Simulation summary

HSE06 gives Cd substituting for In in ScPt6In (P4/mmm) (1 in 4) a DOS within ~0.4 eV of E$_F$ of 0.502 states/eV per atom.

HISS gives the Ga$_2$SnBi$_2$(101) surface (I4/mmm, No. 139) (7.5 Å film) a work function φ of 4.18 eV.

HISS gives a 2D sheet of MgBi$_2$Te$_4$ (R$\bar{3}$m, No. 166) (1 layer) a computed bandgap energy of 1.81 eV.

LDA gives the ZrNb$_4$Mn$_5$(110) surface (P4/mmm, No. 123) (8.6 Å film) (remark: doubtful: it includes the strain energy of another functional's geometry) a surface energy per unit area of 3.02 J m⁻².

r2SCAN predicts that a neutral Pd vacancy in Pd4Ag3Te (I4/mmm) (32-atom cell, from the pure elements) has an E$_f$ of 0.55 eV.

HSE06 gives Ga substituting for Al in Ni5Al (Cmmm) (1 in 6) a DOS within ~0.4 eV of E$_F$ of 0.278 states/eV per atom, a spin polarisation of the electronic states near the Fermi level of -18.24 %, a net spin magnetic moment per cell of 18.12 μ_B and a highest spin moment of any atom of 0.809 μ_B.

HSE06 predicts that a neutral Zn-on-Cd antisite defect (site 1 of 6) in Cd$_6$ZnS$_2$Se$_5$ (R3m, No. 160) (42-atom cell, from the pure elements) (remark: doubtful: it includes the strain energy of another functional's geometry) has an E$_f$ of -0.24 eV.

DD-PBE0 gives substitutional H on the O site (site 2 of 5) in Li$_4$MoO$_5$ (P$\bar{1}$, No. 2) (1 in 20) a computed occupied-unoccupied gap of 2.811 eV and a net spin magnetic moment per cell of 1 μ_B.

r2SCAN predicts that a neutral Cs-on-Rb antisite defect in Cs$_2$RbInI$_4$ (P2/m, No. 10) (32-atom cell, from the pure elements) has an E$_f$ of -0.04 eV.

HSE06+D3(BJ) gives a neutral vacancy on the In sublattice (site 2 of 8) in ordered InSe$_{0.875}$S$_{0.125}$ (P3m1, No. 156) (48-atom cell) (remark: doubtful) a net spin magnetic moment per cell of 0.500 μ_B and a highest spin moment of any atom of 0.036 μ_B.

PBEsol gives the (100) surface of NaCd2InS4 (I-42m) (15.1 Å film) an E$_{vac}$ − E$_{VBM}$ of 5.78 eV.

r2SCAN predicts that Bi substituting for S in CuAu-ordered CuInS2 (P-4m2) (1 in 16) has a unit cell dimension a of 3.961 Å, a c-axis lattice parameter of 5.567 Å, a mean dopant–neighbour distance over the 4 closest atoms of 2.729 Å and a relative change in volume per atom of 2.925 %.

r2SCAN gives the PtPd$_2$Ni$_4$(11$\bar{2}$0) surface (R3m, No. 160) (5.3 Å film) a DOS within ~0.2 eV of E$_F$ of 0.652 states/eV per atom, a spin polarisation of the electronic states near the Fermi level of -57.37 % and a highest spin moment of any atom of 1.202 μ_B.

HSE06 gives substitutional La on the Ti site in C11b Ti$_2$Pd (10% La) a DOS within ~0.4 eV of E$_F$ of 0.600 states/eV per atom.

r2SCAN gives substitutional B on the Al site (site 3 of 5) in InGa$_2$Al$_5$P$_8$ (Pm, No. 6) (1 in 10) a ΔE$_{sub}$ of 1.98 eV.

optPBE-vdW predicts that the (001) surface of Cu4MnSe4 (I-42m) (16.7 Å film) has a net magnetization of 0.33 μ_B/atom.